{"compound": "rhombohedral Zn2SiGeSe6", "space_group": "R3, #146", "method": "HSE06+D3(BJ)", "calculated band gap [eV]": 1.02}
{"compound": "tetragonal BeCN2", "space_group": "I-4m2, #119", "method": "r²SCAN", "calculated band gap [eV]": 4.13}
{"compound": "MgCd2Hg2Se5", "space_group": "R3m", "method": "r2SCAN+SOC", "calculated band gap [eV]": 0.29}
{"compound": "tetragonal Ca4Zr3O10", "space_group": "I4/mmm, #139", "method": "HISS", "calculated band gap [eV]": 5.57}
{"compound": "LaAuSn", "space_group": "P63mc", "method": "HSE06", "calculated band gap [eV]": 0.00}
{"compound": "TaZnAl2", "space_group": "I-4m2", "system": "on the lattice of WZnAl2", "method": "HSE06", "calculated band gap [eV]": 0.00}
{"compound": "Lu2InSn3O6", "space_group": "C2/m", "system": "-2% biaxial strain in the (010) plane", "method": "HSE06", "calculated band gap [eV]": 0.00}
{"compound": "tetragonal RbKAu4P2", "space_group": "I-4, #82", "method": "HSE06", "calculated band gap [eV]": 1.15}
{"compound": "orthorhombic Hg2Tl4Cl3F", "space_group": "C222, #21", "method": "GW (G₀W₀@r2SCAN)", "calculated band gap [eV]": 3.56}
{"compound": "trigonal ZnO", "space_group": "P3m1, #156", "method": "HSE06", "calculated band gap [eV]": 2.46, "observed": "ZnO (phase not stated): band gap 3.35 eV (bulk, listed as optical band gap)"}
{"compound": "orthorhombic Sr2Ru4Ge2AsP", "space_group": "Amm2, #38", "system": "(100)-plane biaxial strain: +2%", "method": "HSE06", "calculated band gap [eV]": 0.00}
{"compound": "tetragonal YTi2Mn3", "space_group": "P4/mmm, #123", "system": "with the lattice vectors of YTi2Ru3", "method": "PBEsol+DMFT", "calculated band gap [eV]": 0.00}
{"compound": "tetragonal Pt3Ni2Au", "space_group": "P4/mmm, #123", "method": "HSE06", "calculated band gap [eV]": 0.00}
{"compound": "cubic LuCu4Au", "space_group": "F-43m, #216", "method": "WC", "calculated band gap [eV]": 0.00}
{"compound": "tetragonal PdCu2Ga", "space_group": "P4/mmm, #123", "method": "BLYP", "calculated band gap [eV]": 0.00}
{"compound": "ZnVO3", "space_group": "Cmcm", "method": "SOGGA", "calculated band gap [eV]": 0.66}
{"compound": "trigonal RbRhTe2", "space_group": "P-3m1, #164", "system": "with the lattice vectors of KRhTe2", "method": "r²SCAN", "calculated band gap [eV]": 0.80}
{"compound": "trigonal PtTeS", "space_group": "P3m1, #156", "method": "rVV10", "calculated band gap [eV]": 0.00}
{"compound": "tetragonal InCdF2Cl", "space_group": "P4mm, #99", "method": "LDA", "calculated band gap [eV]": 1.42}
{"compound": "M'-LuTaO4", "space_group": "P2/c", "system": "+1.2% biaxial strain in the (100) plane", "method": "r²SCAN", "calculated band gap [eV]": 4.66}
{"compound": "tetragonal BaMg2As2", "space_group": "I4/mmm, #139", "method": "r2SCAN0", "calculated band gap [eV]": 2.00}
{"compound": "rhombohedral Ca2CdSeO6", "space_group": "R3, #146", "system": "with the lattice vectors of Ca2CdTeO6", "method": "HSE06", "calculated band gap [eV]": 2.72}
{"compound": "wurtzite BeSe", "space_group": "P63mc", "system": "-1.5% biaxial strain in the (11-20) plane", "method": "DD-r2SCANH", "calculated band gap [eV]": 4.48, "observed": "unstrained BeSe (F-43m): band gap 4.2 eV"}
{"compound": "cubic SrAg", "space_group": "Pm-3m, #221", "method": "PBEsol", "calculated band gap [eV]": 0.00}